r²SCAN gives a pair made of titanium incorporated on the hafnium sublattice and aluminum incorporated on the hafnium sublattice in ferroelectric orthorhombic HfO2 (remark: Al_Hf–Ti_Hf(-6) may not be converged) a metastable transition level (5-/6-) above Ev of 5.10 eV.